DFT results

crystal & case & method & remark & log10 of the forward rate constant in s⁻¹ at 200 °C & log10 of the forward rate constant in s⁻¹ at 300 °C & log10 of the forward rate constant in s⁻¹ at 400 °C & log10 k$_{b}$ (s⁻¹ per site, unit coverages) at 300 °C \\
\hline
NH$_{3}$* → NH$_{2}$* + H* on Mo(110) precovered with 1.8 CH$_{2}$CHCH$_{2}$/nm² & slab area 1.12 × 10⁻¹⁴ cm² per cell & harmonic transition-state theory on optB88-vdW//rev-vdW-DF2 & the same calculation in rev-vdW-DF2 missed its lab check on clean surfaces' barriers & 6.4 & 7.4 & 8.1 & -1.5 \\